{"formula": "RbCuZrS3", "sg": "Cmmm", "xc": "r²SCAN+rVV10", "magnetic moment [μB per atom]": 0.00}